the aqueous cleavage of the Si-O bond of Si(OH)3-OSiH3 (a cluster model of SiO2) by water (helped by acetic acid), 3 further explicit waters, etchant at 1 mol/L, an alternative to the lowest path found, associative path / LC-ωPBE-D3(BJ)/SMD//B3LYP-D4 (remark: this method missed its lab check) / Gibbs energy barrier at 25 °C (largest rise from the reactants or any minimum reached first): 77.9 kJ/mol
H₃O⁺-mediated Si–N hydrolysis in the SiN_x cluster model Si(NH₂)F₂-NHSiH₃ in aqueous acid, 3 additional explicit water molecules, 1 M etchant, associative pathway, not the lowest path found / PBE0-D3(BJ)/SMD//B3LYP-D4 (remark: this method missed its lab check; ωB97M-V's Si-N barriers are far below those from measured etch rates) / Gibbs energy barrier at 25 °C (largest rise from the reactants or any minimum reached first): 41.5 kJ/mol
aqueous-phase Si–N bond cleavage by H2O in the silicon nitride model cluster Si(NH₂)₃-NHSiF₃, +3 explicit H2O, pure H2O, associative, not the lowest path found / r2SCAN-D4/SMD//B3LYP-D4 (remark: this method missed its lab check; ωB97M-V's Si-N barriers are far below those from measured etch rates) / Gibbs energy barrier at 25 °C (largest rise from the reactants or any minimum reached first): 91.6 kJ/mol
aqueous cleavage of the Ge-N bond of Ge(OH)3-NHGeH3 (a cluster model of germanium oxynitride) by H3PO4, plus 3 explicit H2O, etchant conc. 1 M, proceeding associatively / ωB97M-V/SMD//B3LYP-D4 (remark: this method missed its lab check) / Gibbs energy barrier at 25 °C (largest rise from the reactants or any minimum reached first): 44.6 kJ/mol / log10 of the Eyring rate per bond in s⁻¹ (25 °C, 1 mol/L of etchant): 5.0